{"compound": "MgB4", "space_group": "Pnma, no. 62", "system": "+1.2% biaxial strain in the (100) plane", "method": "SevenNet-0 (machine-learned potential)", "total energy per atom referenced to zero strain [meV per atom]": 2.242, "avg. in-plane stress (+ = tension) [GPa]": 3.429}
{"compound": "CoGaAl", "space_group": "P42/mmc", "system": "+1% uniaxial strain along [001]", "method": "r2SCAN", "DOS near E_F (about ±0.2 eV) [states/eV per atom]": 0.468, "total energy per atom referenced to zero strain [meV per atom]": 1.350, "tension-positive uniaxial stress [GPa]": 2.958}
{"compound": "Bi4Sn3", "space_group": "P-43m, no. 215", "system": "at 2 GPa", "method": "r2SCAN", "cell length a [Å]": 6.313, "crystal density [g cm⁻³]": 7.868, "mean nearest-neighbor separation [Å]": 2.911, "average Bi-site bond length (3 nearest neighbors) [Å]": 2.911}
{"compound": "Hg4ZnSeTe4", "space_group": "Imm2, no. 44", "method": "PBEsol", "ΔH_f [eV/atom]": -0.2}
{"compound": "HfO2", "space_group": "Pa-3, no. 205", "observed": "HfO2 (phase not stated): band gap 5.8 eV (approximate value)", "method": "HSE06", "calculated VBM–CBM gap [eV]": 5.5}
{"compound": "KLaCl4", "space_group": "P4/mmm", "system": "on the lattice of KLaBr4", "method": "LDA+SOC", "modulus of rigidity (Hill average) [GPa]": 10.70, "Hill Young's modulus E_H [GPa]": 25.91, "single-crystal elastic constant C11 [GPa]": 42.11, "single-crystal elastic constant C12 [GPa]": 17.15, "single-crystal elastic constant C13 [GPa]": 1.67}
{"compound": "In3AuPt2Y3", "space_group": "P-62m, no. 189", "method": "SevenNet-l3i5 (machine-learned potential)", "ΔH_f [eV/atom]": -0.9}
{"compound": "Ni5PtSi6", "space_group": "Pmm2, no. 25", "method": "PET-OMat-S (machine-learned potential)", "remark": "doubtful", "lowest optical phonon frequency at Γ (imaginary shown as negative) [cm-1]": 71.25}
{"compound": "C8H18N2O4", "space_group": "C2/m", "system": "at 2 GPa", "method": "mTASK", "calculated VBM–CBM gap [eV]": 6.6}
{"compound": "MgNi8", "space_group": "I4/mmm, no. 139", "method": "PBEsol+SOC", "DOS near E_F (about ±0.2 eV) [states/eV per atom]": 1.578, "largest on-site spin moment [Bohr magnetons]": 0.495, "magnitude of the largest atomic orbital magnetic moment [Bohr magnetons]": 0.040}
{"compound": "YPt2NiGa4", "space_group": "R-3m", "method": "PBEsol+DMFT", "largest long-lived d-shell local moment in the paramagnetic state [Bohr magnetons]": 0.067, "maximum short-time (τ = 0) d-shell moment [Bohr magnetons]": 0.952, "quasiparticle mass enhancement factor m*/m_b": 1.088}
{"compound": "InCoS2", "space_group": "R-3m", "method": "LDA", "atomic volume [Å³/atom]": 18}
{"compound": "RbCl3", "space_group": "R-3m", "method": "r2SCAN", "remark": "without LO-TO splitting", "highest optical phonon frequency at Γ [cm-1]": 271}
{"compound": "Cu2La2Ba2Se3S3", "space_group": "Pm, no. 6", "system": "+4.5% biaxial strain in the (001) plane", "method": "PET-MAD-S 1.6+D3(BJ) (machine-learned potential)", "atomic volume [Å³/atom]": 29}
{"compound": "1T-TiS2", "observed": "bulk modulus 45.9 GPa", "method": "rev-vdW-DF2", "bulk modulus K [GPa]": 42}
{"compound": "GaAl2As3", "space_group": "P3m1", "system": "+1.2% biaxial strain in the (0001) plane", "method": "HSE06", "atomic volume [Å³/atom]": 23}
{"compound": "GePb11", "space_group": "P31m, no. 157", "method": "HSE06", "remark": "doubtful: it includes the strain energy of another functional's geometry", "ΔH_f [eV/atom]": 0.3}
{"compound": "V2LaB2", "space_group": "I4/mmm, no. 139", "method": "PBEsol+DMFT", "largest long-lived d-shell local moment in the paramagnetic state [Bohr magnetons]": 0.251, "maximum short-time (τ = 0) d-shell moment [Bohr magnetons]": 1.812, "quasiparticle mass enhancement factor m*/m_b": 1.202}
{"compound": "Ga2Tl", "space_group": "I4/mmm, no. 139", "method": "SevenNet-l3i5 (machine-learned potential)", "single-crystal elastic constant C11 [GPa]": 30.89, "single-crystal elastic constant C12 [GPa]": 30.76, "single-crystal elastic constant C13 [GPa]": 26.34, "single-crystal elastic constant C33 [GPa]": 32.82, "single-crystal elastic constant C44 [GPa]": 0.97}
{"compound": "K2Cs4SbP", "space_group": "P-6m2, no. 187", "method": "SCAN0", "calculated minimum direct band gap [eV]": 1.562}
{"compound": "chalcopyrite MgGeAs2", "method": "GLLB-SC", "calculated VBM–CBM gap [eV]": 1.6}
{"compound": "SnHgSeTe", "space_group": "Amm2, no. 38", "method": "r2SCAN+rVV10", "ΔH_f [eV/atom]": -0.1}
{"compound": "C18H10Br2N2O4", "space_group": "P21/c, no. 14", "system": "at 0.5 GPa", "method": "r2SCAN+D3(BJ)", "remark": "doubtful: the cell's symmetry or starting geometry may have kept it from a lower structure", "lowest optical phonon frequency at Γ (imaginary shown as negative) [cm-1]": 29.91}
{"compound": "Al2Co5V", "space_group": "R-3m, no. 166", "method": "MACE-MPA-0 (machine-learned potential)", "ΔH_f [eV/atom]": -0.3}
{"compound": "Ta2TiSi2C5", "space_group": "P3m1", "system": "at 20 GPa", "method": "OFR2", "DOS near E_F (about ±0.2 eV) [states/eV per atom]": 0.366}
{"compound": "Sr2Ta2O7", "space_group": "C2/m", "method": "SevenNet-0 (machine-learned potential)", "bulk modulus K [GPa]": 80}
{"compound": "Mg2HgZn2Se5", "space_group": "R3m", "method": "r2SCAN", "atomic volume [Å³/atom]": 25}
{"compound": "VRbN2", "space_group": "Fd-3m, no. 227", "method": "SG4", "Poisson's ratio (Hill)": 0.345, "longitudinal sound speed in the polycrystalline material [km s⁻¹]": 6.389, "aggregate shear-wave velocity V_S [km s⁻¹]": 3.107, "Θ_D (elastic) [K]": 400.9}
{"compound": "Nb4GaC2", "space_group": "R-3m", "method": "PET-MAD-S 1.6 (machine-learned potential)", "atomic volume [Å³/atom]": 14}
{"compound": "Co4N", "space_group": "Pm-3m, no. 221", "system": "at 4 GPa", "method": "WC", "atomic volume [Å³/atom]": 10}
{"compound": "Co2K5S4Br", "space_group": "I4mm, no. 107", "method": "PBEsol", "crystal density [g cm⁻³]": 2.790, "mean nearest-neighbor separation [Å]": 2.688, "cell length a [Å]": 9.880, "c-axis lattice parameter [Å]": 6.358, "avg. 1NN shell distance (K site) [Å]": 3.373}
{"compound": "InCuIrZr", "space_group": "F-43m, no. 216", "method": "WC", "atomic volume [Å³/atom]": 17}